Relaxed structures from a DFT study of the reaction Si-H* + Ge(OEt)4 → Si-Ge(OEt)3* + EtOH (ligand exchange on a hydrogen-ended surface) on Si(100)-(2×1), with one H on each dimer atom

They can include metastable forms, forms that only their symmetry keeps from distorting, and reference structures, such as a clean host or a free molecule. Many lattices were held, and may come from another functional. Learned potentials proposed many of the starting structures, and made any amorphous part.

A slab (6 C, 1 Ge, 38 H, 3 O and 56 Si atoms), relaxed in r2SCAN+rVV10 with the first 32 atoms held:
104
Lattice="10.8715 0 0 0 10.8715 0 0 0 30" pbc="T T F"
H 0.806 0.806 6.005
H 6.239 0.804 6
H 1.912 1.912 6.005
H 7.35 1.914 6
H 3.524 3.524 6.005
H 8.957 3.522 6
H 4.63 4.63 6.005
H 10.068 4.632 6
H 0.804 6.239 6
H 6.242 6.242 6.005
H 7.348 7.348 6.005
H 1.914 7.35 6
H 3.522 8.957 6
H 8.959 8.959 6.005
H 4.632 10.068 6
H 10.066 10.066 6.005
Si 0 0 6.928
Si 5.436 0 6.928
Si 2.718 2.718 6.928
Si 8.154 2.718 6.928
Si 0 5.436 6.928
Si 5.436 5.436 6.928
Si 2.718 8.154 6.928
Si 8.154 8.154 6.928
Si 4.077 1.359 8.287
Si 9.513 1.359 8.287
Si 1.359 4.077 8.287
Si 6.795 4.077 8.287
Si 4.077 6.795 8.287
Si 9.513 6.795 8.287
Si 1.359 9.513 8.287
Si 6.795 9.513 8.287
Si 8.129 0.024 9.643
Si 5.458 2.696 9.642
Si 10.849 2.741 9.643
Si 8.177 5.41 9.638
Si 2.695 5.458 9.644
Si 0.023 8.131 9.642
Si 5.411 8.178 9.642
Si 2.741 10.849 9.641
Si 1.363 1.361 10.916
Si 4.075 4.074 10.918
Si 6.793 6.788 10.907
Si 9.51 9.512 10.915
Si 6.793 1.36 11.083
Si 9.511 4.079 11.081
Si 1.36 6.797 11.082
Si 4.075 9.517 11.083
Si 0 0.003 12.226
Si 2.724 2.712 12.239
Si 5.434 5.437 12.228
Si 8.15 8.144 12.219
Si 5.432 0.005 12.485
Si 8.146 2.727 12.481
Si -0.001 5.438 12.481
Si 2.718 8.158 12.483
Si 9.596 1.304 13.712
Si 4.007 1.435 13.743
Si 1.438 4.005 13.718
Si 6.713 4.159 13.726
Si 4.159 6.726 13.719
Si 9.431 6.87 13.719
Si 6.863 9.425 13.7
Si 1.281 9.595 13.722
Si 2.208 0.509 14.945
Si 0.514 2.217 14.94
Si 4.923 3.237 14.948
Si 3.224 4.94 14.933
Si 7.642 5.948 14.941
Si 5.944 7.651 14.948
Si 10.362 8.662 14.935
Si 8.664 10.366 14.882
H 2.555 0.134 16.347
H 0.14 2.589 16.336
H 2.843 5.318 16.327
H 8.022 5.57 16.334
H 5.573 8.023 16.34
H 10.721 8.299 16.337
H 5.288 2.902 16.351
H 8.55 2.727 16.64
O 6.047 0.21 16.83
Ge 7.788 10.77 17.049
C 8.243 2.552 17.686
H 7.168 2.777 17.746
H 3.974 9.585 17.674
H 4.507 1.162 17.765
C 5.263 0.407 18.016
O 8.482 1.195 18.061
O 7.905 9.336 18.092
H 8.855 4.498 18.379
H 10.094 3.237 18.544
H 9.912 9.74 18.542
C 4.605 9.993 18.469
C 9.024 3.446 18.621
H 5.361 9.249 18.729
H 5.885 0.822 18.822
H 9.32 8.112 18.899
C 9.054 9.175 18.933
H 3.977 10.181 19.345
H 8.714 3.272 19.654
C 8.746 9.607 20.35
H 8.521 10.676 20.379
H 7.885 9.055 20.734
H 9.6 9.412 21.006

A slab (6 C, 1 Ge, 38 H, 3 O and 56 Si atoms), relaxed in r2SCAN+rVV10 with the first 32 atoms held:
104
Lattice="10.8715 0 0 0 10.8715 0 0 0 30" pbc="T T F"
H 0.806 0.806 6.006
H 6.239 0.804 6
H 1.912 1.912 6.006
H 7.35 1.914 6
H 3.524 3.524 6.006
H 8.957 3.522 6
H 4.63 4.63 6.006
H 10.068 4.632 6
H 0.804 6.239 6
H 6.242 6.242 6.006
H 7.348 7.348 6.006
H 1.914 7.35 6
H 3.522 8.957 6
H 8.959 8.959 6.006
H 4.632 10.068 6
H 10.066 10.066 6.006
Si 0 0 6.928
Si 5.436 0 6.928
Si 2.718 2.718 6.928
Si 8.154 2.718 6.928
Si 0 5.436 6.928
Si 5.436 5.436 6.928
Si 2.718 8.154 6.928
Si 8.154 8.154 6.928
Si 4.077 1.359 8.287
Si 9.513 1.359 8.287
Si 1.359 4.077 8.287
Si 6.795 4.077 8.287
Si 4.077 6.795 8.287
Si 9.513 6.795 8.287
Si 1.359 9.513 8.287
Si 6.795 9.513 8.287
Si 8.129 0.024 9.643
Si 5.459 2.695 9.642
Si 10.851 2.742 9.645
Si 8.179 5.41 9.639
Si 2.695 5.456 9.644
Si 0.024 8.131 9.642
Si 5.413 8.179 9.643
Si 2.741 10.85 9.642
Si 1.365 1.362 10.919
Si 4.075 4.071 10.92
Si 6.795 6.789 10.907
Si 9.51 9.51 10.914
Si 6.792 1.359 11.084
Si 9.513 4.078 11.083
Si 1.358 6.795 11.082
Si 4.077 9.517 11.083
Si 10.867 0.004 12.223
Si 2.729 2.709 12.246
Si 5.436 5.436 12.224
Si 8.152 8.144 12.223
Si 5.431 0.006 12.49
Si 8.147 2.724 12.482
Si 0 5.436 12.486
Si 2.718 8.156 12.479
Si 9.591 1.296 13.715
Si 1.438 4.001 13.722
Si 6.714 4.159 13.721
Si 4.154 6.72 13.715
Si 9.431 6.869 13.728
Si 6.861 9.423 13.702
Si 1.282 9.597 13.711
Si 4.012 1.435 13.758
Si 2.204 0.503 14.946
Si 0.508 2.213 14.941
Si 3.227 4.935 14.937
Si 7.64 5.942 14.946
Si 5.938 7.646 14.939
Si 10.372 8.664 14.935
Si 8.66 10.357 14.891
Si 4.936 3.24 14.957
H 2.534 0.1 16.344
H 0.134 2.592 16.334
H 2.846 5.322 16.329
H 8.013 5.562 16.341
H 5.553 8.023 16.328
H 10.754 8.309 16.334
H 5.333 2.925 16.356
O 6.008 0.143 16.771
Ge 7.776 0.113 17.01
H 8.336 8.237 17.132
H 4.354 1.104 17.473
O 8.154 1.73 17.633
C 5.192 0.53 17.885
H 9.659 3.886 17.937
H 4.143 9.521 17.97
C 8.127 8.504 18.183
H 10.125 1.451 18.26
H 7.104 8.163 18.394
O 8.213 9.914 18.374
H 5.748 1.205 18.55
C 9.183 1.896 18.612
C 4.681 10.195 18.642
C 9.358 3.377 18.857
H 10.138 8.13 18.856
H 9.052 6.728 18.969
C 9.119 7.814 19.091
H 5.507 9.647 19.1
H 8.419 3.819 19.2
H 3.995 10.508 19.436
H 8.905 1.376 19.537
H 10.124 3.551 19.618
H 8.914 8.061 20.135

A slab (6 C, 1 Ge, 38 H, 3 O and 56 Si atoms), relaxed in r2SCAN+rVV10 with the first 32 atoms held:
104
Lattice="10.8715 0 0 0 10.8715 0 0 0 30" pbc="T T F"
H 0.806 0.806 6.006
H 6.239 0.804 6
H 1.912 1.912 6.006
H 7.35 1.914 6
H 3.524 3.524 6.006
H 8.957 3.522 6
H 4.63 4.63 6.006
H 10.068 4.632 6
H 0.804 6.239 6
H 6.242 6.242 6.006
H 7.348 7.348 6.006
H 1.914 7.35 6
H 3.522 8.957 6
H 8.959 8.959 6.006
H 4.632 10.068 6
H 10.066 10.066 6.006
Si 0 0 6.928
Si 5.436 0 6.928
Si 2.718 2.718 6.928
Si 8.154 2.718 6.928
Si 0 5.436 6.928
Si 5.436 5.436 6.928
Si 2.718 8.154 6.928
Si 8.154 8.154 6.928
Si 4.077 1.359 8.287
Si 9.513 1.359 8.287
Si 1.359 4.077 8.287
Si 6.795 4.077 8.287
Si 4.077 6.795 8.287
Si 9.513 6.795 8.287
Si 1.359 9.513 8.287
Si 6.795 9.513 8.287
Si 8.131 0.025 9.644
Si 5.46 2.694 9.644
Si 10.846 2.741 9.641
Si 8.176 5.413 9.642
Si 2.697 5.459 9.643
Si 0.022 8.131 9.643
Si 5.413 8.176 9.642
Si 2.745 10.848 9.64
Si 1.363 1.36 10.907
Si 4.08 4.077 10.917
Si 6.792 6.792 10.917
Si 9.511 9.514 10.918
Si 6.798 1.361 11.087
Si 9.506 4.072 11.081
Si 1.359 6.795 11.081
Si 4.082 9.515 11.082
Si 0.012 0 12.223
Si 2.713 2.72 12.224
Si 5.443 5.427 12.237
Si 8.144 8.159 12.231
Si 5.439 0.005 12.487
Si 8.149 2.721 12.496
Si 10.865 5.431 12.472
Si 2.724 8.155 12.477
Si 9.609 1.288 13.711
Si 3.997 1.443 13.714
Si 1.429 4.002 13.714
Si 4.159 6.722 13.712
Si 9.422 6.86 13.703
Si 6.863 9.435 13.738
Si 1.293 9.59 13.718
Si 6.712 4.149 13.754
Si 2.222 0.509 14.939
Si 0.516 2.213 14.946
Si 4.897 3.232 14.949
Si 3.212 4.943 14.923
Si 10.376 8.633 14.913
Si 8.696 10.354 14.908
Si 7.643 5.952 14.952
Si 5.932 7.648 14.958
H 2.624 0.134 16.327
H 0.128 2.587 16.339
H 2.829 5.323 16.316
H 8.048 5.601 16.345
H 5.529 8.015 16.343
H 10.74 8.231 16.302
H 5.19 2.854 16.355
Ge 8.188 0.136 17.135
H 0.185 10.508 17.123
O 7.113 1.543 17.271
H 6.986 3.561 17.434
H 8.621 2.93 17.684
C 7.56 2.751 17.898
O 7.343 9.615 17.854
O 9.556 0.632 18.171
C 10.773 10.766 18.156
H 0.679 0.569 18.534
H 9.914 8.841 18.629
H 5.513 8.062 18.975
H 0.775 8.976 18.987
C 10.693 9.513 19.003
C 6.867 9.721 19.199
H 6.08 10.485 19.254
C 7.321 2.722 19.392
H 6.266 2.528 19.604
H 7.122 7.615 19.562
C 6.336 8.371 19.624
H 7.592 3.683 19.838
H 7.925 1.942 19.861
H 7.683 10.038 19.864
H 10.457 9.77 20.038
H 5.971 8.41 20.654
